According to WC, the W-Ru compound WRu₂ (I4₁/amd) has a density of states within about 0.4 eV of the Fermi level of 0.816 states/eV per atom.
According to PBEsol, a neutral He interstitial in nickel copper germanide Ni₆CuGe (P-6m2) (24-atom host supercell) has a density of states within about 0.4 eV of the Fermi level of 1.190 states/eV per atom, a spin polarisation near the Fermi level of -21.63 %, a net spin moment of the cell of 3.781 μB and a largest spin moment on one atom of 0.251 μB.
At the LDA level, Po₂S₃O (Pn-3m) shows a density of states within about 0.4 eV of the Fermi level of 0.332 states/eV per atom and a highest zone-centre vibration of the computed cell of 301.1 cm⁻¹.
At the MGGAC level, La substituting for Ti (site 6 of 6) in Ti5O9 (P-1) (1 in 10) shows a density of states within about 0.4 eV of the Fermi level of 0.385 states/eV per atom, a spin polarisation near the Fermi level of 61.03 %, a net spin moment of the cell of 2.985 μB and a largest spin moment on one atom of 0.528 μB.
According to HSE06, the Ca-Rh-Ga compound CaRh₃Ga₂ (P6/mmm) has a density of states within about 0.4 eV of the Fermi level of 0.382 states/eV per atom.
At the r²SCAN level, the lithium strontium ruthenium oxide LiSr₂RuO₆ (Fm-3m) shows a density of states within about 0.4 eV of the Fermi level of 0.488 states/eV per atom.
According to WC, Mo substituting for Sn in L12 Pt3Sn (Pm-3m) (1 in 8) has a density of states within about 0.4 eV of the Fermi level of 0.521 states/eV per atom, a spin polarisation near the Fermi level of 9.76 %, a net spin moment of the cell of 0.966 μB and a largest spin moment on one atom of 0.585 μB.
At the HSE06 level, In substituting for Zn (next to 4 Al and 8 Pt) in Pt4Zn3Al (C2/m) (1 in 12) (remark: doubtful) shows a density of states within about 0.4 eV of the Fermi level of 0.139 states/eV per atom.
According to WC, CrGeO4 (I41md) has a density of states within about 0.4 eV of the Fermi level of 0.204 states/eV per atom, a spin polarisation near the Fermi level of 99.75 % and a largest spin moment on one atom of 1.828 μB.
At the HSE06 level, Ta substituting for Hf in HfZr3WC5 (R3m) (1 in 4) (remark: doubtful: the cells may differ in a second way, such as a distortion that only some of them made, so their differences needn't come from the stated change) shows a density of states within about 0.4 eV of the Fermi level of 0.138 states/eV per atom.
At the SG4 level, substitutional Mg on the Ag site in Sc-Ag-Zn compound ScAgZn₂ (F-43m) (on 1 of 8 sublattice sites) shows a density of states within about 0.4 eV of the Fermi level of 0.397 states/eV per atom.
At the HSE06 level, a neutral Al-site vacancy in Zr₂Al₂Si₂C₅ (R-3m) (33-atom host supercell) shows a density of states within about 0.4 eV of the Fermi level of 0.193 states/eV per atom.
According to PBEsol, a neutral Ag vacancy (next to 4 Ag, 5 Ba and 1 Ga) in Ba3Ag8Ga3 (P-1) (28-atom cell) has a density of states within about 0.4 eV of the Fermi level of 0.487 states/eV per atom.
At the PBEsol level, a neutral O interstitial in LaFe2 (Fd-3m) (24-atom cell) shows a density of states within about 0.4 eV of the Fermi level of 1.088 states/eV per atom, a spin polarisation near the Fermi level of -43.49 % and a largest spin moment on one atom of 1.905 μB.
At the optB88-vdW level, a neutral Al interstitial in strontium palladium aluminum silicide Sr₂Pd₃AlSi₄ (P-4m2) (30-atom host supercell) shows a density of states within about 0.4 eV of the Fermi level of 0.340 states/eV per atom.
At the PBEsol level, neutral Si on the Te site in La₅Si₂Te (Fmmm) (32-atom host supercell) shows a density of states within about 0.4 eV of the Fermi level of 1.123 states/eV per atom.
At the HSE12s level, the Fe-Ir-Ni compound Fe₄Ir₃Ni (C2/m) (remark: not the ground state) shows a density of states within about 0.4 eV of the Fermi level of 0.403 states/eV per atom, a spin polarisation near the Fermi level of -31.68 % and a largest spin moment on one atom of 3.590 μB.
At the WC level, Ga substituting for Co in MnCo2Sn (Fm-3m) (25% Ga) shows a density of states within about 0.4 eV of the Fermi level of 0.545 states/eV per atom, a spin polarisation near the Fermi level of -18.21 %, a net spin moment of the cell of 9.965 μB and a largest spin moment on one atom of 3.301 μB.
According to HSE12, a neutral Mo-on-Ta antisite in TaNbMoRh (F-43m) (32-atom cell) has a density of states within about 0.4 eV of the Fermi level of 0.598 states/eV per atom.
According to v2-sregTM, substitutional Ta on the Hf site in Hf₄SiP (P4/mcc) (on 1 of 16 sublattice sites) has a density of states within about 0.4 eV of the Fermi level of 0.413 states/eV per atom.
At the r²SCAN level, the calcium cobalt tungsten oxide Ca₂CoWO₆ (Fm-3m) shows a density of states within about 0.4 eV of the Fermi level of 0.297 states/eV per atom, a spin polarisation near the Fermi level of -99.35 % and a largest spin moment on one atom of 2.717 μB.
At the TM level, a neutral Te-site vacancy (site 2 of 2) in La₈PtAs₃Te₄ (R-3m) (32-atom host supercell) shows a density of states within about 0.4 eV of the Fermi level of 0.700 states/eV per atom.
According to MS1, Mg4LaY (F-43m) has a density of states within about 0.4 eV of the Fermi level of 0.962 states/eV per atom.
According to SG4, Ta substituting for Nb in NbAu2 (P6/mmm) (1 in 9) has a density of states within about 0.4 eV of the Fermi level of 0.354 states/eV per atom.
At the r2SCAN+SOC level, the lutetium silicide Lu₅Si₃ (P6₃/mcm) shows a density of states within about 0.4 eV of the Fermi level of 0.468 states/eV per atom.
At the r²SCAN level, the Ti-Mn-Co compound Ti₄MnCo₃ (P4/mmm) shows a density of states within about 0.4 eV of the Fermi level of 0.864 states/eV per atom.
At the PBEsol level, Y substituting for Sr in SrIrZn2 (R3m) (1 in 8) shows a density of states within about 0.4 eV of the Fermi level of 0.464 states/eV per atom.
According to optPBE-vdW, a neutral Yb-on-Zn antisite (site 1 of 3) in YbZn11 (I41/amd) (24-atom cell) has a density of states within about 0.4 eV of the Fermi level of 0.218 states/eV per atom.
According to r2SCAN-L, Mn substituting for In in Pd3In (Pm-3m) (1 in 8) has a density of states within about 0.4 eV of the Fermi level of 0.739 states/eV per atom, a spin polarisation near the Fermi level of 2.90 %, a net spin moment of the cell of 4.023 μB and a largest spin moment on one atom of 3.956 μB.
At the LDA level, neutral Fe on the Co site in Fe-Co-Al compound Fe₄CoAl₂ (R-3m) (28-atom host supercell) shows a density of states within about 0.4 eV of the Fermi level of 0.927 states/eV per atom, a spin polarisation near the Fermi level of -8.96 %, a net spin moment of the cell of 33.83 μB and a largest spin moment on one atom of 2.181 μB.
According to SOGGA, substitutional In on the Ga site (next to 1 N) in Ga₇AlN₅As₃ (P3m1) (on 1 of 14 sublattice sites) has a density of states within about 0.4 eV of the Fermi level of 0.102 states/eV per atom.
According to HSE06, a neutral Ca vacancy in Ca2Zn4GeSi3 (P-4m2) (30-atom cell) has a density of states within about 0.4 eV of the Fermi level of 0.188 states/eV per atom.